Calculated properties

formula & space group & theory & enthalpy of formation [eV/atom] & lab value \\
\hline
Gd(NO$_{3}$)(OH)$_{2}$ & P2$_{1}$, monoclinic & PBE & -1.49 & - \\
CdI2-type MgI$_{2}$ & P-3m1, trigonal & vdW-DF2 & -1.11 & formation enthalpy -364 kJ/mol (298 K) \\